Relaxed structures from a DFT study of MoO2Cl2 adsorbed on Mo(110) precovered with 14.3 Al per nm²

They can include metastable forms and reference structures, such as a clean host or a free molecule. Learned potentials proposed many of the starting structures, and made any amorphous part.

A slab (Al16Cl2Mo65O2, net moment 0.5 μB), relaxed in rev-vdW-DF2 with the first 32 atoms held:
85
Lattice="10.9074 0 0 -3.6358 10.2836 0 0 0 25" pbc="T T F"
Mo 0 0 6
Mo 2.727 0 6
Mo 5.454 0 6
Mo 8.181 0 6
Mo -0.909 2.571 6
Mo 1.818 2.571 6
Mo 4.545 2.571 6
Mo 7.272 2.571 6
Mo -1.818 5.142 6
Mo 0.909 5.142 6
Mo 3.636 5.142 6
Mo 6.363 5.142 6
Mo -2.727 7.713 6
Mo 0 7.713 6
Mo 2.727 7.713 6
Mo 5.454 7.713 6
Mo 0.909 1.285 8.226
Mo 3.636 1.285 8.226
Mo 6.363 1.285 8.226
Mo 9.089 1.285 8.226
Mo 0 3.856 8.226
Mo 2.727 3.856 8.226
Mo 5.454 3.856 8.226
Mo 8.181 3.856 8.226
Mo -0.909 6.427 8.226
Mo 1.818 6.427 8.226
Mo 4.545 6.427 8.226
Mo 7.272 6.427 8.226
Mo -1.818 8.998 8.226
Mo 0.909 8.998 8.226
Mo 3.636 8.998 8.226
Mo 6.363 8.998 8.226
Mo 5.452 0.017 10.444
Mo 4.539 2.578 10.443
Mo 7.268 2.57 10.449
Mo 6.361 5.144 10.439
Mo 0.901 5.151 10.447
Mo 3.626 5.161 10.43
Mo -0.013 7.718 10.447
Mo 2.726 7.72 10.441
Mo 2.708 0.01 10.466
Mo -0.897 2.561 10.464
Mo 1.813 2.567 10.459
Mo 9.085 5.134 10.45
Mo 5.454 7.725 10.463
Mo 8.18 7.707 10.469
Mo -3.631 10.279 10.492
Mo 4.546 10.277 10.469
Mo 2.72 3.912 12.614
Mo 5.45 3.871 12.642
Mo 4.527 6.436 12.638
Mo 1.789 6.472 12.64
Mo 0.899 9.032 12.584
Mo 3.643 1.33 12.688
Mo 6.362 1.281 12.676
Mo 9.084 1.267 12.673
Mo 0.006 3.825 12.665
Mo 8.169 3.816 12.65
Mo -0.909 6.38 12.684
Mo 7.252 6.412 12.665
Mo -1.79 8.956 12.734
Mo 3.627 9.011 12.687
Mo 6.371 8.979 12.713
Mo 0.94 1.252 12.76
Al 1.245 5.069 14.833
Al 0.255 7.66 14.827
Al 3.034 0.038 14.86
Al -0.488 2.207 14.905
Al 7.695 2.241 14.927
Al 4.976 2.375 14.893
Al 2.223 2.608 14.854
Al -1.435 4.688 14.897
Al 6.759 4.794 14.897
Al 4.016 4.877 14.868
Al -2.359 7.193 14.905
Al 5.792 7.331 14.893
Al 3.102 7.377 14.851
Al 2.19 10 14.902
Al 4.948 9.969 14.931
Al -3.238 9.897 14.997
O 0.663 9.331 15.796
O -1.861 10.155 16.245
Mo -1.289 8.367 16.88
Cl 0.284 7.15 18.029
Cl 7.648 7.864 17.958

A slab (Al16Cl2Mo65O2, net moment 2.8 μB), relaxed in rev-vdW-DF2 with the first 32 atoms held:
85
Lattice="10.9074 0 0 -3.6358 10.2836 0 0 0 25" pbc="T T F"
Mo 0 0 6
Mo 2.727 0 6
Mo 5.454 0 6
Mo 8.181 0 6
Mo -0.909 2.571 6
Mo 1.818 2.571 6
Mo 4.545 2.571 6
Mo 7.272 2.571 6
Mo -1.818 5.142 6
Mo 0.909 5.142 6
Mo 3.636 5.142 6
Mo 6.363 5.142 6
Mo -2.727 7.713 6
Mo 0 7.713 6
Mo 2.727 7.713 6
Mo 5.454 7.713 6
Mo 0.909 1.285 8.226
Mo 3.636 1.285 8.226
Mo 6.363 1.285 8.226
Mo 9.089 1.285 8.226
Mo 0 3.856 8.226
Mo 2.727 3.856 8.226
Mo 5.454 3.856 8.226
Mo 8.181 3.856 8.226
Mo -0.909 6.427 8.226
Mo 1.818 6.427 8.226
Mo 4.545 6.427 8.226
Mo 7.272 6.427 8.226
Mo -1.818 8.998 8.226
Mo 0.909 8.998 8.226
Mo 3.636 8.998 8.226
Mo 6.363 8.998 8.226
Mo 8.174 0.012 10.449
Mo 6.359 5.145 10.449
Mo -0.011 7.7 10.443
Mo 5.438 7.728 10.437
Mo 8.172 7.723 10.437
Mo 2.732 0.001 10.463
Mo 10.893 0.012 10.452
Mo -0.912 2.579 10.458
Mo 1.833 2.567 10.463
Mo 4.54 2.569 10.464
Mo 7.281 2.586 10.466
Mo 0.912 5.141 10.45
Mo 3.637 5.141 10.459
Mo 9.084 5.132 10.452
Mo 2.708 7.714 10.451
Mo 1.807 10.28 10.464
Mo 0.922 1.294 12.625
Mo 6.404 1.34 12.641
Mo -0.951 6.396 12.623
Mo 4.535 6.459 12.62
Mo 7.264 6.461 12.635
Mo -1.851 9.003 12.649
Mo 6.348 9.025 12.629
Mo 9.092 1.302 12.733
Mo 2.756 3.85 12.664
Mo 0.023 3.871 12.667
Mo 5.481 3.895 12.696
Mo 8.187 3.85 12.722
Mo 1.831 6.402 12.69
Mo 0.843 8.916 12.667
Mo 3.632 9.002 12.68
Mo 3.667 1.252 12.766
Al 2.026 10.094 14.555
Al 2.157 2.252 14.842
Al 4.074 5.044 14.846
Al 5.831 7.458 14.848
Al -3.319 10.052 14.815
Al -0.503 2.364 14.867
Al 4.886 2.458 14.856
Al -1.37 4.898 14.934
Al 6.824 4.976 14.873
Al 0.279 7.261 14.858
Al -2.371 7.454 14.872
Al 3.078 7.552 14.896
Al 4.871 9.95 14.871
Al 1.368 4.804 14.95
Al -0.599 9.84 15.001
Al 7.603 2.212 15.14
O 7.99 0.723 16.242
O 6.05 2.362 16.238
Mo 6.078 0.398 16.938
Cl 2.793 8.186 17.189
Cl 3.604 0.055 17.295

A slab (Al16Cl2Mo65O2, net moment 2.3 μB), relaxed in rev-vdW-DF2 with the first 32 atoms held:
85
Lattice="10.9074 0 0 -3.6358 10.2836 0 0 0 25" pbc="T T F"
Mo 0 0 6
Mo 2.727 0 6
Mo 5.454 0 6
Mo 8.181 0 6
Mo -0.909 2.571 6
Mo 1.818 2.571 6
Mo 4.545 2.571 6
Mo 7.272 2.571 6
Mo -1.818 5.142 6
Mo 0.909 5.142 6
Mo 3.636 5.142 6
Mo 6.363 5.142 6
Mo -2.727 7.713 6
Mo 0 7.713 6
Mo 2.727 7.713 6
Mo 5.454 7.713 6
Mo 0.909 1.285 8.226
Mo 3.636 1.285 8.226
Mo 6.363 1.285 8.226
Mo 9.089 1.285 8.226
Mo 0 3.856 8.226
Mo 2.727 3.856 8.226
Mo 5.454 3.856 8.226
Mo 8.181 3.856 8.226
Mo -0.909 6.427 8.226
Mo 1.818 6.427 8.226
Mo 4.545 6.427 8.226
Mo 7.272 6.427 8.226
Mo -1.818 8.998 8.226
Mo 0.909 8.998 8.226
Mo 3.636 8.998 8.226
Mo 6.363 8.998 8.226
Mo 1.82 2.582 10.436
Mo 4.538 2.575 10.44
Mo 7.277 2.568 10.45
Mo 0.888 5.143 10.444
Mo 6.349 5.143 10.449
Mo 3.631 5.151 10.437
Mo 0.007 0 10.462
Mo 2.732 0.006 10.456
Mo 8.179 0.003 10.47
Mo 9.996 2.567 10.464
Mo 9.074 5.147 10.458
Mo -0.008 7.716 10.45
Mo 2.723 7.727 10.458
Mo 5.449 7.71 10.459
Mo 8.174 7.709 10.455
Mo 1.819 10.275 10.464
Mo 6.366 1.293 12.63
Mo 5.444 3.845 12.649
Mo 2.724 3.898 12.634
Mo 1.765 6.428 12.621
Mo 0.934 1.347 12.658
Mo 3.647 1.302 12.655
Mo 9.11 1.259 12.722
Mo 8.169 3.839 12.652
Mo -0.017 3.865 12.678
Mo -0.956 6.417 12.66
Mo 4.508 6.429 12.669
Mo 7.249 6.423 12.7
Mo -1.757 8.996 12.668
Mo 0.946 9.015 12.702
Mo 3.669 8.992 12.74
Mo 6.363 8.97 12.667
Al -3.161 10.069 14.613
Al 7.668 2.212 14.847
Al 2.224 2.425 14.831
Al 0.251 7.398 14.838
Al 2.922 7.361 14.834
Al 4.946 2.266 14.882
Al -1.43 4.827 14.894
Al 4.048 4.848 14.909
Al 6.756 4.775 14.904
Al 1.312 4.929 14.884
Al 5.725 7.3 14.897
Al -2.465 7.491 14.896
Al -0.389 10.076 14.919
Al 2.378 10.068 14.922
Al -0.495 2.188 15.029
Al 5.112 9.962 15.176
O 10.344 0.467 16.016
O 5.476 8.471 16.268
Mo 7.403 8.848 16.885
Cl -1.221 9.972 17.157
Cl 7.819 7.042 18.257

A slab (Al16Cl2Mo65O2, net moment 2.9 μB), relaxed in rev-vdW-DF2 with the first 32 atoms held:
85
Lattice="10.9074 0 0 -3.6358 10.2836 0 0 0 25" pbc="T T F"
Mo 0 0 6
Mo 2.727 0 6
Mo 5.454 0 6
Mo 8.181 0 6
Mo -0.909 2.571 6
Mo 1.818 2.571 6
Mo 4.545 2.571 6
Mo 7.272 2.571 6
Mo -1.818 5.142 6
Mo 0.909 5.142 6
Mo 3.636 5.142 6
Mo 6.363 5.142 6
Mo -2.727 7.713 6
Mo 0 7.713 6
Mo 2.727 7.713 6
Mo 5.454 7.713 6
Mo 0.909 1.285 8.226
Mo 3.636 1.285 8.226
Mo 6.363 1.285 8.226
Mo 9.089 1.285 8.226
Mo 0 3.856 8.226
Mo 2.727 3.856 8.226
Mo 5.454 3.856 8.226
Mo 8.181 3.856 8.226
Mo -0.909 6.427 8.226
Mo 1.818 6.427 8.226
Mo 4.545 6.427 8.226
Mo 7.272 6.427 8.226
Mo -1.818 8.998 8.226
Mo 0.909 8.998 8.226
Mo 3.636 8.998 8.226
Mo 6.363 8.998 8.226
Mo -0.905 2.559 10.441
Mo 1.815 2.564 10.445
Mo 4.54 2.577 10.427
Mo 7.27 2.568 10.438
Mo 9.076 5.136 10.435
Mo 0.886 5.153 10.436
Mo 3.613 5.165 10.424
Mo 6.348 5.157 10.431
Mo 5.472 0.007 10.466
Mo -2.721 7.718 10.474
Mo -0.002 7.717 10.469
Mo 2.727 7.726 10.465
Mo 5.452 7.736 10.48
Mo -3.622 10.275 10.485
Mo -0.903 10.283 10.463
Mo 4.552 10.276 10.479
Mo -0.015 3.812 12.629
Mo 8.139 3.812 12.618
Mo 2.704 3.889 12.584
Mo 5.431 3.889 12.605
Mo 4.491 6.442 12.641
Mo 0.958 1.252 12.697
Mo 3.663 1.32 12.671
Mo 6.364 1.294 12.673
Mo 9.106 1.266 12.667
Mo -0.983 6.352 12.665
Mo 1.781 6.436 12.677
Mo 7.209 6.405 12.655
Mo 0.937 9.028 12.663
Mo 6.401 8.992 12.729
Mo -1.791 8.954 12.768
Mo 3.65 9.018 12.792
Al 0.129 7.499 14.672
Al 2.314 2.496 14.812
Al 5.053 2.468 14.84
Al -1.485 4.7 14.832
Al 1.187 4.916 14.817
Al 3.936 4.901 14.825
Al 3.557 0.042 14.925
Al -0.396 2.208 14.887
Al 7.779 2.276 14.912
Al 6.696 4.816 14.863
Al -2.545 7.287 14.893
Al 2.888 7.419 14.903
Al 5.633 7.368 14.853
Al -2.815 10.075 15.117
Al 5.369 10.104 15.078
Al 2.717 10.235 15.08
O -1.345 9.994 16.214
O 1.284 10.133 16.172
Mo 0.055 8.634 16.956
Cl 2.268 7.48 17.245
Cl -1.985 7.234 17.268

A slab (Al16Cl2Mo65O2, net moment 0.5 μB), relaxed in rev-vdW-DF2 with the first 32 atoms held:
85
Lattice="10.9074 0 0 -3.6358 10.2836 0 0 0 25" pbc="T T F"
Mo 0 0 6
Mo 2.727 0 6
Mo 5.454 0 6
Mo 8.181 0 6
Mo -0.909 2.571 6
Mo 1.818 2.571 6
Mo 4.545 2.571 6
Mo 7.272 2.571 6
Mo -1.818 5.142 6
Mo 0.909 5.142 6
Mo 3.636 5.142 6
Mo 6.363 5.142 6
Mo -2.727 7.713 6
Mo 0 7.713 6
Mo 2.727 7.713 6
Mo 5.454 7.713 6
Mo 0.909 1.285 8.226
Mo 3.636 1.285 8.226
Mo 6.363 1.285 8.226
Mo 9.089 1.285 8.226
Mo 0 3.856 8.226
Mo 2.727 3.856 8.226
Mo 5.454 3.856 8.226
Mo 8.181 3.856 8.226
Mo -0.909 6.427 8.226
Mo 1.818 6.427 8.226
Mo 4.545 6.427 8.226
Mo 7.272 6.427 8.226
Mo -1.818 8.998 8.226
Mo 0.909 8.998 8.226
Mo 3.636 8.998 8.226
Mo 6.363 8.998 8.226
Mo 2.719 0.009 10.447
Mo 5.444 0.019 10.43
Mo 8.179 0.002 10.439
Mo 1.805 2.576 10.447
Mo 4.544 2.578 10.441
Mo 3.634 5.159 10.444
Mo 2.721 7.72 10.443
Mo 5.45 7.712 10.449
Mo 7.272 2.583 10.463
Mo 9.998 2.565 10.469
Mo -1.813 5.138 10.492
Mo 6.364 5.135 10.469
Mo 0.89 5.151 10.466
Mo -2.714 7.703 10.464
Mo -0.005 7.708 10.459
Mo 7.267 10.276 10.45
Mo 3.608 1.33 12.64
Mo 6.346 1.295 12.638
Mo 2.717 3.89 12.583
Mo 3.632 9.013 12.642
Mo 0.902 9.053 12.614
Mo 0.908 1.238 12.684
Mo 9.07 1.271 12.665
Mo 0.028 3.813 12.734
Mo 8.188 3.838 12.712
Mo 5.445 3.869 12.687
Mo 4.544 6.422 12.676
Mo 7.266 6.409 12.673
Mo 1.825 6.472 12.688
Mo -1.812 8.966 12.665
Mo 6.351 8.957 12.65
Mo -0.878 6.393 12.76
Al 2.073 2.518 14.824
Al -0.574 10.211 14.833
Al -0.54 2.05 14.908
Al 4.921 2.235 14.851
Al 7.611 2.191 14.893
Al 6.766 4.828 14.931
Al 4.007 4.858 14.902
Al 1.216 5.18 14.861
Al -2.306 7.347 14.906
Al 5.877 7.384 14.927
Al 3.158 7.516 14.893
Al 0.405 7.75 14.854
Al -3.254 9.827 14.897
Al 4.94 9.937 14.897
Al 2.197 10.018 14.868
Al -1.419 4.752 15
O 2.48 4.188 15.797
O -0.042 5.014 16.245
Mo 0.535 3.225 16.879
Cl 2.115 1.998 18.012
Cl 9.481 2.72 17.97
